Calculated properties

DFT (LDA) gives WGe2 [I4/mmm] a DOS within ~0.4 eV of EF of 0.271 states/eV per atom.